r2SCAN meta-GGA predicts that Mg1 Pd4 Sb1 (C2/m) has a Re ε$_{r}$ at 633 nm wavelength of -6.1 and an imaginary part of the dielectric function at 633 nm of 12.
r2SCAN meta-GGA predicts that Ag5 Al6 Zn1 (C2/m) has a Re ε$_{r}$ at 633 nm wavelength of -18 and an imaginary part of the dielectric function at 633 nm of 19.
r2SCAN meta-GGA predicts that Ga4 Pu1 (Imma) has a Re ε$_{r}$ at 633 nm wavelength of -8.2 and an imaginary part of the dielectric function at 633 nm of 38.
r2SCAN meta-GGA predicts that Au1 Ga1 Sn1 (F$\bar{4}$3m) has a Re ε$_{r}$ at 633 nm wavelength of -21 and an imaginary part of the dielectric function at 633 nm of 39.
r2SCAN meta-GGA predicts that P2 V1 W1 (P$\bar{3}$m1) has a Re ε$_{r}$ at 633 nm wavelength of 2.0 and an imaginary part of the dielectric function at 633 nm of 22.
r2SCAN meta-GGA gives Mg8 Ni1 Pt2 (C2/m) a Re ε$_{r}$ at 633 nm wavelength of -15 and an imaginary part of the dielectric function at 633 nm of 18.
r2SCAN meta-GGA predicts that Ir1 Ru1 Te4 (P2/m) has a Re ε$_{r}$ at 633 nm wavelength of 20 and an imaginary part of the dielectric function at 633 nm of 14.
r2SCAN meta-GGA gives Ag1 Bi1 Mg2 (P4/mmm) a Re ε$_{r}$ at 633 nm wavelength of -19 and an imaginary part of the dielectric function at 633 nm of 18.
r2SCAN meta-GGA predicts that Sc3Ni2 (P-3m1) has a Re ε$_{r}$ at 633 nm wavelength of 0.71 and an imaginary part of the dielectric function at 633 nm of 14.
r2SCAN meta-GGA predicts that Au2 Ba1 Ca1 Ga2 (P$\bar{3}$m1) has a Re ε$_{r}$ at 633 nm wavelength of -4.0 and an imaginary part of the dielectric function at 633 nm of 18.
r2SCAN meta-GGA gives C1 Ga1 Ti2 Zr1 (P4/mmm) a Re ε$_{r}$ at 633 nm wavelength of 17 and an imaginary part of the dielectric function at 633 nm of 17.
r2SCAN meta-GGA gives Ag1 Ir2 Zn3 (Cmmm) a Re ε$_{r}$ at 633 nm wavelength of -0.93 and an imaginary part of the dielectric function at 633 nm of 23.
r2SCAN meta-GGA predicts that Ag1 Sc1 Zr2 (Cm) has a Re ε$_{r}$ at 633 nm wavelength of -3.8 and an imaginary part of the dielectric function at 633 nm of 25.
r2SCAN meta-GGA gives Hf1 Pd5 Sc4 (P4/mmm) a Re ε$_{r}$ at 633 nm wavelength of -5.3 and an imaginary part of the dielectric function at 633 nm of 5.9.
r2SCAN meta-GGA gives Nb3 Ru1 V1 (C2/m) a Re ε$_{r}$ at 633 nm wavelength of -6.5 and an imaginary part of the dielectric function at 633 nm of 33.
r2SCAN meta-GGA gives Y2Ag2Al3 (Cmcm) a Re ε$_{r}$ at 633 nm wavelength of -0.92 and an imaginary part of the dielectric function at 633 nm of 17.
r2SCAN meta-GGA gives B1 Co1 La1 N1 (P4/nmm) a Re ε$_{r}$ at 633 nm wavelength of 5.6 and an imaginary part of the dielectric function at 633 nm of 15.
r2SCAN meta-GGA gives NiCuBi (P4/nmm) a Re ε$_{r}$ at 633 nm wavelength of -0.44 and an imaginary part of the dielectric function at 633 nm of 23.
r2SCAN meta-GGA predicts that Sn6 Sr1 Y1 (P4/mmm) has a Re ε$_{r}$ at 633 nm wavelength of -26 and an imaginary part of the dielectric function at 633 nm of 21.
r2SCAN meta-GGA predicts that Ga1 Nb1 Rh1 (P$\bar{6}$2m) has a Re ε$_{r}$ at 633 nm wavelength of 10 and an imaginary part of the dielectric function at 633 nm of 33.
r2SCAN meta-GGA gives B2 Ba1 Ir1 Rh1 (I$\bar{4}$m2) a Re ε$_{r}$ at 633 nm wavelength of 5.8 and an imaginary part of the dielectric function at 633 nm of 9.8.
r2SCAN meta-GGA predicts that MgAg4Sb2 (R-3m) has a Re ε$_{r}$ at 633 nm wavelength of 13 and an imaginary part of the dielectric function at 633 nm of 28.
r2SCAN meta-GGA gives Ca3MgSn (Cmcm) a Re ε$_{r}$ at 633 nm wavelength of -3.2 and an imaginary part of the dielectric function at 633 nm of 17.
r2SCAN+rVV10 predicts that Pu2 Sb1 Te1 (P4/mmm) has a Re ε$_{r}$ at 633 nm wavelength of 6.3 and an imaginary part of the dielectric function at 633 nm of 9.0.
r2SCAN meta-GGA predicts that Ag2 Ca2 Ga1 (Immm) has a Re ε$_{r}$ at 633 nm wavelength of -12 and an imaginary part of the dielectric function at 633 nm of 11.
r2SCAN+rVV10 predicts that Y6NiTe5 (C2/m) has a Re ε$_{r}$ at 633 nm wavelength of 5.7 and an imaginary part of the dielectric function at 633 nm of 4.8.
r2SCAN meta-GGA gives Au7 Ge2 In2 (C2/m) a Re ε$_{r}$ at 633 nm wavelength of -19 and an imaginary part of the dielectric function at 633 nm of 28.
r2SCAN meta-GGA predicts that Ba2 In1 O6 Ti1 (Fm$\bar{3}$m) has a Re ε$_{r}$ at 633 nm wavelength of 2.7 and an imaginary part of the dielectric function at 633 nm of 0.36.
r2SCAN meta-GGA predicts that N1 Sc1 Zr4 (C2/c) has a Re ε$_{r}$ at 633 nm wavelength of 0.64 and an imaginary part of the dielectric function at 633 nm of 23.
r2SCAN meta-GGA predicts that Ga4 La1 (Imma) has a Re ε$_{r}$ at 633 nm wavelength of -19 and an imaginary part of the dielectric function at 633 nm of 30.
r2SCAN meta-GGA gives TiRhPdGa (I-4m2) a Re ε$_{r}$ at 633 nm wavelength of 13 and an imaginary part of the dielectric function at 633 nm of 24.
r2SCAN meta-GGA predicts that SrAg2Zn9 (R-3m) has a Re ε$_{r}$ at 633 nm wavelength of -7.1 and an imaginary part of the dielectric function at 633 nm of 30.